Computed values

the reaction SiH2Cl2* → SiHCl2* + H* on Ni/Si-terminated NiSi(111) precovered with 6.9 Cl per nm² (1.16 nm² cell) was studied in optB88-vdW//rev-vdW-DF2 (remark: the same calculation in rev-vdW-DF2 missed its lab check on clean surfaces' barriers; the layer rearranges into a higher form than its reference, and a lower one may exist), where its reverse activation barrier from the separately adsorbed products equals 0.50 eV.

Within rev-vdW-DF2, the reaction HI* → H* + I* on Ru(0001) precovered with 1.3 dmpd per nm² (1.59 nm² cell, dmpd: 2,4-dimethylpentadienyl) (remark: this method missed its lab check on clean surfaces' barriers; the saddle is mainly another motion than the bond's breaking) is found to have a reverse activation barrier from the separately adsorbed products of 2.50 eV.

Within optB88-vdW//rev-vdW-DF2, Si3H8* ⟶ SiH3SiH2SiH2* + H* on a 5.1 nm⁻² F-precovered, Si-terminated IrSi(011) surface (b < a < c) (1.57 nm² cell) (remark: the same calculation in rev-vdW-DF2 missed its lab check on clean surfaces' barriers) is found to have a reverse activation barrier from the separately adsorbed products of 1.36 eV.

the reaction SiH3Cl* → SiH3* + Cl* on Ru/Si-terminated CsCl-type RuSi(110) precovered with 16.5 Ru per nm² (0.97 nm² cell) was studied in rev-vdW-DF2 (remark: this method missed its lab check on clean surfaces' barriers; the surface itself rearranges; the program warned about an electronic state; only an estimate, as no saddle converged; a reactant or product has no intact minimum), where its reverse activation barrier from the separately adsorbed products equals 3.15 eV and its Ea,app (from the gas-phase reactant) equals -0.20 eV.

Within rev-vdW-DF2, the reaction SiHCl3* → SiHCl2* + Cl* on Ni-terminated δ-Ni2Si(100) (axes b < a < c) precovered with 2.9 CH2CHCH2 per nm² (1.05 nm² cell) (remark: this method missed its lab check on clean surfaces' barriers; the barrier may be too high, as the path starts above the reactants' lowest state; the layer rearranges into a higher form than its reference, and a lower one may exist) is found to have a reverse activation barrier from the separately adsorbed products of 1.04 eV, an Ea,app (from the gas-phase reactant) of -0.25 eV and a ΔΔE_TS (covered − clean, each vs. gas phase) of 1.06 eV.

SiH4* → SiH3* + H* on Rh(111) already carrying 11.9 × 10¹⁴ F adatoms/cm² (1.01 nm² cell) was studied in RPBE//rev-vdW-DF2 (remark: an adsorbed state may be short-lived), where its reverse activation barrier from the separately adsorbed products equals 0.22 eV.

Within rev-vdW-DF2, H2_ads → 2 H_ads on Mo(321) (preadsorbed acac, 2.4 nm⁻²) (1.67 nm² cell, acac: acetylacetonate) (remark: this method missed its lab check on clean surfaces' barriers) is found to have a reverse activation barrier from the separately adsorbed products of 1.19 eV and an Ea,app (from the gas-phase reactant) of -0.33 eV.